MACE-MPA-0 (machine-learned potential) run on RbGaSiO4 (P63) finished: G_VRH = 35.01 GPa, Hill-averaged Young's modulus = 88.16 GPa, second-order elastic constant C11 = 98.09 GPa, second-order elastic constant C12 = 33.92 GPa, second-order elastic constant C13 = 33.28 GPa, second-order elastic constant C33 = 164.6 GPa
LDA run on YAlN2 (R-3m) finished: second-order elastic constant C13 = 100.6 GPa, second-order elastic constant C33 = 439.2 GPa, second-order elastic constant C44 = 111.9 GPa, Voigt-Reuss-Hill Poisson ratio ν_VRH = 0.283, v_L (polycrystal) = 7.944 km s⁻¹, polycrystalline transverse sound velocity = 4.372 km s⁻¹